[r2SCAN+D3(BJ)-ATM] Mg₂LaAu₄Zn (112̄0) surface in R3̄m, 9.0 Å thick film (remark: doubtful: it includes the strain energy of another functional's geometry): surface energy = 1.11 J/m2
[HSE06 hybrid DFT] Ag₇Cu₃ (010) surface in Amm2, 7.9 Å thick film (remark: doubtful: it includes the strain energy of another functional's geometry): surface energy = 0.91 J/m2